- fcc Ar, -0.8% biaxial strain in the (111) plane: HSE06+D3 lattice constant a 5.521 Å, density 1.577 g/cm³, mean distance to the nearest neighbour 3.887 Å, shortest distance from Ar to its first shell of neighbours 3.887 Å, longest distance from Ar to its first shell of neighbours 3.922 Å, strain normal to the (111) plane 0.538 % [experiment: unstrained Ar (fcc, Fm-3m): a = 5.316 Å; unstrained Ar (solid, Fm-3m): density 1.65 g/cm³ (solid)]
- Pt$_{4}$Ni$_{3}$Ga (I4/mmm): LDA density of states within about 0.2 eV of the Fermi level 1.308 states/eV per atom, spin polarisation near the Fermi level -33.86 %, largest spin moment on one atom 0.586 μB